Simulation summary

- Nb4W2AgBi (010) surface (No. 63): r2SCAN H2O adsorption energy ΔE_ads in the molecular state from r2SCAN -0.28 eV